Simulation summary

B3 Rh7 (P63mc, No. 186); DFT-r2SCAN; ΔHf: -0.27 eV atom⁻¹
Ga3 Sc10 Te3 (P-62m, No. 189); DFT-r2SCAN; ΔHf: -0.81 eV atom⁻¹
B6 Er2 Ni3 (Cmmm, No. 65); DFT-r2SCAN; ΔHf: -0.65 eV atom⁻¹
C10H10AuN2O2S8 (P21/c); r²SCAN+rVV10; ΔHf: -0.09 eV atom⁻¹